Calculated properties

tetragonal FeMn3Ni2 (space group P4/mmm)
functional: r2SCAN
DOS within ~0.2 eV of EF: 0.431 states/eV per atom
degree of spin polarisation around EF: -33.17 %
largest atomic spin magnetic moment: 3.775 Bohr magnetons

perovskite KMgF3 (space group Pm-3m), +3.38% shear strain between [001] and [110]
functional: OFR2
E_strain: 2.176 meV/atom
τ_shear: 1.660 GPa

tetragonal F2OSeY2 (space group P4mm)
functional: PBEsol
calculated bandgap: 1.14 eV

Pt2NiAl (space group P4/mmm)
functional: PBEsol
remark: without LO-TO splitting
top zone-centre optical mode: 286 cm⁻¹

orthorhombic AlAsGa6Sb6 (space group Imm2)
functional: HSE06
volume per atom: 28.0 Å3/atom

Mg4O3S (space group I-42m), at 12 GPa
functional: r2SCAN
remark: without LO-TO splitting
top zone-centre optical mode: 613 cm⁻¹

orthorhombic PdPt2Y (space group Cmmm)
functional: r2SCAN+SOC
volume per atom: 17.2 Å3/atom

trigonal SeSn3Te2 (space group P-3m1)
functional: r2SCAN
shear modulus (VRH average): 30.36 GPa
polycrystalline Young's modulus (Hill): 74.95 GPa
elastic constant C11: 85.71 GPa
elastic constant C12: 21.68 GPa
elastic constant C13: 34.56 GPa
elastic constant C33: 70.54 GPa

tetragonal CdTe5Zn4 (space group I-4m2)
functional: AM05
remark: doubtful: it includes the strain energy of another functional's geometry
formation enthalpy: -0.41 eV per atom

tetragonal HfInZnZr (space group I4/mmm), at 5 GPa
functional: r2SCAN
volume per atom: 19.0 Å3/atom

rhombohedral CoF6Zr (space group R-3), at 3 GPa
functional: SevenNet-0 (machine-learned potential)
remark: without LO-TO splitting
top zone-centre optical mode: 556 cm⁻¹

tetragonal AgCdCuSe4Sn (space group I-4)
functional: r2SCAN
unit-cell edge length a: 5.862 Å
c-axis lattice parameter: 12.21 Å
density ρ: 5.688 g/cm3
mean nearest-neighbor separation: 2.504 Å
average bond length from Se to its 4 closest atoms: 2.576 Å